r²SCAN+rVV10 predicts that an isolated Ir adatom on Au(111) under 3% biaxial compressive strain (remark: functionals disagree on its spin) has a d$_{min}$(adatom–Au) at the lowest-energy adsorption site of 2.55 angstrom, a height h at the preferred adsorption site, above the top atom of the clean surface of 1.79 angstrom, a QTAIM (Bader) charge at the minimum-energy site of 0.01 e and a magnitude of the adatom's Hirshfeld magnetic moment (spin only) at the lowest-energy site of 1.07 μB.